Task: estimate the r2SCAN+rVV10 result for polar orthorhombic (Pca21) ZrO2 with Ca on 6.25% of the cation sites and Ta on 12.5% of the cation sites (zero pressure, one Zr26Ta4Ca2O64 SQS).
Answer: effective coordination number of Ta 6.4, mean bond length of Ta 2.040 Å, effective coordination number of Zr 6.6, mean bond length of Zr 2.142 Å, effective coordination number of Ca 6.8 and mean bond length of Ca 2.301 Å